Calculated properties

r²SCAN + T-matrix and Boltzmann transport predicts that Ge incorporated on the C sublattice (GeC) in 3C-silicon carbide in F-43m (within the relaxation time approximation at 300 K, 1 × 10^20 defects per cm^3, each with charge +2 and 2 unpaired electrons, no scattering by free carriers) (remark: this method missed its lab check on dopants that give free carriers; the defect's scattering is probably a little low; leaves out scattering by the defect's spin or reorientation; may not be converged in the phonon mesh; rough, as its electronic state depends on the k-points) has a vibrational frequency below which modes carry 50% of the phonon heat flux of 1.9 THz and a phonon MFP at 50% thermal conductivity accumulation of 3600 nm. PBEsol (partly with r²SCAN force constants) + T-matrix and Boltzmann transport predicts that Y incorporated on the Al sublattice (YAl) in wurtzite aluminum nitride in P6<sub>3</sub>mc (defect charge q = 0, n<sub>def</sub> = 1 × 10^20 cm^-3, T = 300 K, RTA solution) (remark: the same calculation in r2SCAN missed its lab check) has a vibrational frequency below which modes carry 50% of the phonon heat flux of 6.1 THz and a phonon MFP at 50% thermal conductivity accumulation of 70 nm. HSE06 (partly with r²SCAN force constants) + T-matrix and Boltzmann transport predicts that Sn incorporated on the P sublattice (SnP) in ZB indium phosphide (BTE-RTA, T = 300 K, q = -1, n<sub>def</sub> = 1e20 cm⁻³, carrier-phonon scattering not included) (remark: the same calculation in r2SCAN missed its lab check on dopants that give free carriers; the defect's scattering is probably a little low) has a vibrational frequency below which modes carry 50% of the phonon heat flux of 1.2 THz and a phonon MFP at 50% thermal conductivity accumulation of 290 nm. HSE06 (partly with r²SCAN force constants) + T-matrix and Boltzmann transport gives Co incorporated on the B sublattice (CoB) in zinc-blende boron phosphide (q = +1, S = 1/2, n<sub>def</sub> = 1 × 10²⁰ cm⁻³, T = 300 K, RTA solution, no scattering by free electrons or holes) (remark: the same calculation in r2SCAN missed its lab check on dopants that give free carriers; leaves out scattering by the defect's spin or reorientation; rough, as its spin state depends on the k-points) a vibrational frequency below which modes carry 50% of the phonon heat flux of 7.0 THz and a phonon MFP at 50% thermal conductivity accumulation of 53 nm.